First-principles data

Calculations on a chlorine substitutional on fluorine (Cl_F) (site 2 of 6) in Ba2TiOF6 [Cc] (1 in 24) with PET-MAD-S 1.6 (machine-learned potential) yield a substitution energy E_sub of 2.77 eV.
Calculations on IrCu3 [R-3m] with LDA (remark: doubtful: it includes the strain energy of another functional's geometry) yield a ΔHf of 0.09 eV/atom.
With LDA, we obtain for the (110) surface of Sc5SiS4 [I4/m] (17.5 Å film) a density of states N(E) averaged over approximately EF ± 0.2 eV of 0.458 states/eV per atom.
With PBEsol, we obtain for the (100) surface of Cu2GeS3 (copper germanium sulfide) [Imm2] (9.4 Å film) a surface formation energy of 0.42 J/m².
Calculations on Sc3P2 [Pnma] with SevenNet-0 (machine-learned potential) yield a cell volume per atom of 18.9 Å³/atom.
With PBEsol, we obtain for the (100) surface of Mn5Al [Cmmm] (7.8 Å film) (remark: doubtful) a density of states N(E) averaged over approximately EF ± 0.2 eV of 1.136 states/eV per atom, a spin polarization near EF of 29.42 % and a largest single-site spin moment (m_max) of 3.396 Bohr magnetons.
With r²SCAN, we obtain for the (100) surface of Ti2VSi2 [P4/mbm] (12.9 Å film) (remark: doubtful) a surface formation energy of 2.59 J/m².
With PBEsol, we obtain for the (110) surface of Hf4CuZn3 [P4/mmm] (6.8 Å film) a surface formation energy of 1.92 J/m².
With r²SCAN, we obtain for a neutral iron-on-platinum antisite defect (Fe_Pt) (next to 6 Fe and 6 Ni) in Fe4Pt3Ni5 [Amm2] (24-atom cell) a mean outward NN displacement Δr around the defect of -0.035 Å and a maximum host-atom displacement of 0.060 Å.
Calculations on a neutral mercury-on-magnesium antisite defect (Hg_Mg) in MgHgZn2Te4 [P3m1] (32-atom cell, from the pure elements) with PET-OMat-S+D3(BJ) (machine-learned potential) yield a ΔEf of 1.45 eV.
With optB86b-vdW, we obtain for a bismuth substitutional on arsenic (Bi_As) in ordered ScAs0.5Sb0.5 [P4/mmm] (1 in 8) a density of states N(E) averaged over approximately EF ± 0.4 eV of 0.196 states/eV per atom.
With AM05, we obtain for the (100) surface of Na2LiPSe4 [I-4] (7.1 Å film) an ionization potential (IP) of 5.48 eV.
Calculations on an antimony substitutional on tantalum (Sb_Ta) (next to 13 Ta and 1 Te) in a sheet of Ta5Te2 (1 in 20) with optB88-vdW (remark: doubtful: it includes the strain energy of another functional's geometry) yield a substitution energy E_sub of 1.07 eV.
With r²SCAN, we obtain for a thin (101)-oriented layer of TaCu5 (about 10 Å thick ({301} on the underlying tetragonal axes), with Rh for the outermost Cu) a density of states N(E) averaged over approximately EF ± 0.2 eV of 0.677 states/eV per atom.
With PBEsol, we obtain for the (100) surface of Li2TlAsS4 [I-42m] (9.9 Å film) a surface formation energy of 0.30 J/m².
Calculations on the neutral oxygen vacancy (V_O) (site 3 of 4) in PbSeO4 (lead selenate) [P2_1/c] (24-atom cell, from the pure elements) with HSE06 yield a ΔEf of 0.93 eV.